Crystal & System & Functional & Remark & Isotropic static electronic polarizability [Å^3] \\
\hline
gaseous ZnH(NH2) & name: amidohydridozinc & ωB97M-V without VV10//ωB97X-D3(BJ) & not checked against measurements & 5.46 \\
gaseous AsCl2(NHMe) & name: dichloro(methylamino)arsine & ωB97M-V without VV10//ωB97X-D3(BJ) & not checked against measurements & 12.1 \\
gaseous Mg(SiH3)Cl & name: chloro(silyl)magnesium & ωB97M-V without VV10//ωB97X-D3(BJ) & not checked against measurements & 11.4 \\
gaseous TeOF3 & name: trifluorooxotellurium & ωB97M-V without VV10//ωB97X-D3(BJ) & not checked against measurements & 6.20 \\
gaseous WO2Me2 & name: dimethyldioxotungsten & ωB97M-V without VV10//ωB97X-D3(BJ) & not checked against measurements & 10.5 \\
gaseous BCl2(dmp) & name: dichloro(3-dimethylaminopropyl)borane & ωB97M-V without VV10//ωB97X-D3(BJ) & not checked against measurements & 16.0 \\
gaseous Ag(PMe3) & name: (trimethylphosphine)silver & ωB97M-V without VV10//ωB97X-D3(BJ) & not checked against measurements & 21.5 \\
gaseous RhI(CO)3 & name: tricarbonyliodorhodium & ωB97M-V without VV10//ωB97X-D3(BJ) & not checked against measurements & 17.3 \\
gaseous RuO & name: ruthenium monoxide & ωB97M-V without VV10//ωB97X-D3(BJ) & not checked against measurements & 7.04 \\
gaseous PO(OH)2 & name: dihydroxooxophosphorus & ωB97M-V without VV10//ωB97X-D3(BJ) & not checked against measurements & 5.54 \\
gaseous RhI4 & name: rhodium tetraiodide & ωB97M-V without VV10//ωB97X-D3(BJ) & not checked against measurements & 30.0 \\
gaseous PtOBr2 & name: dibromooxoplatinum & ωB97M-V without VV10//ωB97X-D3(BJ) & not checked against measurements; a ground state's spin is unsure & 13.7 \\